Calculated properties

We ran rigid-ion Morse (force field) on BaSr3Ca2O6 (C2/m) (remark: doubtful: the cell and its end members may not have kept one structure) and found that its enthalpy of mixing ΔH_mix from the P4/mmm end members SrCaO2 and BaSrO2 is -1.262 meV/atom.